At the binary-encounter-Bethe (BEB) theory on Hartree-Fock orbitals with an ωB97M-V threshold level, gaseous RhO3 (name: rhodium trioxide) (remark: not checked against measurements; its ionization threshold is unsure; Hartree-Fock's electronic state may differ from DFT's; spin-contaminated) shows a total electron impact ionisation cross-section at 12 eV of 0.0188 Å², a total electron impact ionisation cross-section at 15 eV of 0.272 Å², a total electron impact ionisation cross-section at 20 eV of 1.41 Å², a total electron impact ionisation cross-section at 30 eV of 3.75 Å², a total electron impact ionisation cross-section at 50 eV of 6.17 Å² and a total electron impact ionisation cross-section at 70 eV of 7.10 Å².

At the r2SCAN+rVV10//rev-vdW-DF2 level, the dissociation of adsorbed CH3C(C)CH2 into adsorbed CH2C(C)CH2 and H on Mo/N-terminated β-Mo2N(001) (remark: the same calculation in rev-vdW-DF2 missed its lab check) shows an Ea from the adsorbed reactant of 0.41 eV.

At the HSE06 on r2SCAN geometries level, an extra Na atom in phosphosilicate glass with one P to eight Si (charge +1, mean over cells) (remark: not checked against measurements; the glass is a bond-switching model) shows a barrier to diffuse 10 Å from its lowest-energy site of 0.92 eV.

According to r2SCAN on HSE06 geometries, P on O's site in β-Ga2O3 in C2/m (charge 0, spin 1/2, on the O site with 3 Ga at a mean 1.91 Å, about Cs symmetry, nucleus: Ga with 3 O at 1.83 to 1.84 Å and 1 P at 2.20 Å, 2.2 Å from the atom with the most spin) (remark: this charge is never the stable one) has a ⁶⁹Ga nuclear quadrupole coupling eQV_zz/h of 6.91 MHz and a ∫(ρ↑ − ρ↓) dV over the atom's Voronoi cell of 0.008 electrons.

According to B3LYP-D4/C-PCM with no outer waters, aqueous [In(C3H5NO2S)(H2O)4]⁺ (distorted octahedral, singlet, ligand bound by 1 amine N and 1 thiol S; ligand, in any protonation state: L-cysteinate) has a maximum harmonic frequency ω_max of 3804 cm-1.

At the HSE06 on r2SCAN+rVV10 geometries level, O-deficient, Sr-doped monoclinic HfO2 (P21/c), 3.12% of cation sites holding Sr and 1.56% of O sites empty for charge neutrality (coherent with the (111) plane of the polar phase at +3% biaxial strain, in its own most stable orientation, one SQS supercell (Hf31SrO63)) (remark: not checked against measurements) shows a calculated electronic band gap (counting any defect levels) of 5.31 eV.

At the dielectric-dependent range-separated hybrid r2SCAN level, an extra Ge atom on the surface of free-standing puckered monolayer GeSe (remark: such values missed their lab check) shows a (2+/+) double donor level above the valence band of 0.39 eV, a (2+/+) double donor level below the conduction band of 2.27 eV and a CTL (+2/+1) w.r.t. vacuum of -5.13 eV.

According to HSE06, a Si dangling bond back-bonded to three C atoms near the interface of SiO2 on the polar faces of 4H-SiC (model 3) (4H-SiC(0001) Si-face/SiO2, interface no. 1, 0.7 Å on the semiconductor side) (remark: one site in one model; this method failed its lab check) has an ε(0/-1) − E_VBM, a-SiO2 of 5.35 eV and a (0/-1) charge transition level below the CBM of amorphous SiO2 of 2.12 eV.

At the LAK on r2SCAN geometries level, an In atom (bonded to 7 O; to 6 O without the defect; 3.11 Å from the defect) at interstitial H (charge +1; as a hydroxyl; nearest metals Zn at 2.5 Å, In at 2.6 Å, In at 2.6 Å, In at 2.7 Å and Ga at 2.9 Å) in a-InGaZnO4 (low density, 5.53 g/cc) (remark: such values missed their lab check, which had only other elements; a learned potential made the glass) shows a ¹¹⁵In C_Q of 215 MHz.

According to ωB97M-V//ωB97X-D3(BJ), the gas-phase dissociative ionization e⁻ + SiCl3(StBu) → SiCl2(StBu) + Cl⁺ + 2 e⁻ (remark: not checked against measurements) has a thermochemical onset at 0 K of 17.67 eV.

According to r2SCAN+rVV10, the reaction Hf(py)* + 4 Cl* → Hf vacancy + HfCl4(py)(g) (py = pyridine) at a top Hf atom (originally bonded to 4 O and 3 Cl) on chlorinated (-111) facet of m-HfO2 carrying 9.2 Cl per square nanometre (1.31 nm² slab cell) (remark: not checked against measurements; includes the strain of a crowded layer; may include a rearrangement of the surface) has a desorption energy of the etching product of 2.17 eV.

At the ωB97M-V//r2SCAN+rVV10 level, SiH4 on an AlN(0001) slab with OH on three out of four top Al atoms and H2O on the others (non-dissociative adsorption, θ = 1.00 nm⁻²) (remark: not checked against measurements; the slab has an unscreened polarization field; the surface is metastable, as it has a lower form) shows a binding energy to the surface (negative if bound) of -0.24 eV.